Calculated properties

Al6AuDy2Si4 (space group R-3m, #166)
functional: r2SCAN
ε″ (interband, 0.5 eV): 18
ε″ (interband, 0.75 eV): 20
ε″ (interband, 1 eV): 15
ε″ (interband, 1.25 eV): 13
ε″ (interband, 1.5 eV): 17
ε″ (interband, 2 eV): 21

AuFeNb2 (space group P4/mmm, #123)
functional: r2SCAN
ε″ (interband, 0.5 eV): 129
ε″ (interband, 0.75 eV): 85
ε″ (interband, 1 eV): 54
ε″ (interband, 1.25 eV): 38
ε″ (interband, 1.5 eV): 34
ε″ (interband, 2 eV): 23

Ni2TaB2 (space group I4/mmm, #139)
functional: r2SCAN
ε″ (interband, 3 eV): 10
ε″ (interband, 5 eV): 11

AlGa6 (space group P4/nbm, #125)
functional: r2SCAN
ε″ (interband, 3 eV): 9.8
ε″ (interband, 5 eV): 2.3

Ru4NiP3 (space group P63mc, #186)
functional: r2SCAN
ε″ (interband, 3 eV): 16
ε″ (interband, 5 eV): 11

ScNi2As2 (space group P4/nmm)
functional: r2SCAN
ε″ (interband, 3 eV): 11
ε″ (interband, 5 eV): 8.3

Sn2Ga4PtSr2 (space group I4/mmm, #139)
functional: r2SCAN
ε″ (interband, 0.5 eV): 55
ε″ (interband, 0.75 eV): 51
ε″ (interband, 1 eV): 42
ε″ (interband, 1.25 eV): 25
ε″ (interband, 1.5 eV): 25
ε″ (interband, 2 eV): 22

In9Ni2Ba (space group P6/mmm, #191)
functional: r2SCAN
ε″ (interband, 3 eV): 14
ε″ (interband, 5 eV): 4.6

Y2Co2In (space group Immm)
functional: r2SCAN
ε″ (interband, 3 eV): 11
ε″ (interband, 5 eV): 6.7

Fe2MgB4 (space group Immm, #71)
functional: r2SCAN
ε″ (interband, 0.5 eV): 35
ε″ (interband, 0.75 eV): 35
ε″ (interband, 1 eV): 31
ε″ (interband, 1.25 eV): 33
ε″ (interband, 1.5 eV): 31
ε″ (interband, 2 eV): 22

ZnCoMn (space group I4mm, #107)
functional: r2SCAN
ε″ (interband, 0.5 eV): 23
ε″ (interband, 0.75 eV): 8.6
ε″ (interband, 1 eV): 8.7
ε″ (interband, 1.25 eV): 12
ε″ (interband, 1.5 eV): 16
ε″ (interband, 2 eV): 18

Zn6Au8Ag (space group R-3, #148)
functional: r2SCAN
ε″ (interband, 3 eV): 5.8
ε″ (interband, 5 eV): 4.3